| compound | symmetry | theory | remark | E_form [eV/atom] |
|---|---|---|---|---|
| NbZrO4 | Pc | PBE | doubtful: it includes the strain energy of another functional's geometry | -2.90 |